Crystal; Space group; System; Method; Result
chalcopyrite CdSnSb2(110) surface; -; CdSnSb2-terminated, with CdSnSb2 beneath; r²SCAN+rVV10; "outward relaxation of surface Cd atoms relative to the slab center -0.58 Å; outward relaxation of surface Sn atoms relative to the slab center -0.56 Å"
monoclinic Bi(TeO3)I(210) surface; P21/c; Bi-terminated, with BiTeO2 beneath; r²SCAN+rVV10; outward relaxation of surface Bi atoms relative to the slab center -0.30 Å
monoclinic lutetium titanate(001) surface; C2/m; terminated by a half-occupied layer of O, with Ti beneath; r2SCAN; outward relaxation of surface O atoms relative to the slab center 1.14 Å
AgTaO(SeO3)2; Cmcm; (100) surface, ending in Se over O; r²SCAN+rVV10; outward relaxation of surface Se atoms relative to the slab center -0.06 Å
Ba2Ca(HPO4)2(H2PO4)2; P21/c; (010) surface, ending in H over O, O, PO and H; r2SCAN; outward relaxation of surface H atoms relative to the slab center -0.52 Å
tetragonal BaLa2FeS5(102) surface; I4/mcm; La-terminated, with S beneath; r2SCAN; outward relaxation of surface La atoms relative to the slab center -0.29 Å
GdCo2Si2; I4/mmm; (101) surface, ending in Si over Co; r2SCAN; outward relaxation of surface Si atoms relative to the slab center 0.04 Å
tetragonal Sr2Ca2SbAsO(100) surface; I4mm; Sr2Ca2SbAsO-terminated, with Sr2Ca2SbAsO beneath; r²SCAN+rVV10; "outward relaxation of surface O atoms relative to the slab center -0.04 Å; outward relaxation of surface Sb atoms relative to the slab center 0.07 Å; outward relaxation of surface As atoms relative to the slab center -0.30 Å"
orthorhombic Ag2AsOF5(110) surface; Imm2; F-terminated, with Ag beneath; r2SCAN; outward relaxation of surface F atoms relative to the slab center -0.60 Å
CaCu5-type ThFe5(10-11) surface; -; terminated by a half-occupied layer of Fe, with Fe and ThFe2 beneath; r2SCAN; outward relaxation of surface Fe atoms relative to the slab center -0.20 Å
orthorhombic FeAlSi2(001) surface; Cmcm; Si-terminated, with FeAl beneath; r2SCAN; outward relaxation of surface Si atoms relative to the slab center -0.31 Å
tetragonal La4GeSe3(101) surface; I4/mmm; terminated by a half-occupied layer of LaSe, with LaSe and LaGe beneath; r²SCAN+rVV10; "outward relaxation of surface Se atoms relative to the slab center 0.07 Å; outward relaxation of surface La atoms relative to the slab center -0.21 Å"
orthorhombic sodium aurate(010) surface; Cmcm; Na-terminated, with 2 O beneath; r2SCAN; outward relaxation of surface Na atoms relative to the slab center -0.29 Å
monoclinic InTa3O9(102) surface; P21/m; terminated by 2 O, with O beneath; r2SCAN; outward relaxation of surface O atoms relative to the slab center -0.45 Å
orthorhombic Sn3Te2S(011) surface; Immm; terminated by a half-occupied layer of S, with Sn beneath; r²SCAN+rVV10; outward relaxation of surface S atoms relative to the slab center -0.46 Å
triclinic Chevrel phase EuMo6S8(010) surface; -; terminated by a half-occupied layer of Eu, with S beneath; r2SCAN; outward relaxation of surface Eu atoms relative to the slab center -1.26 Å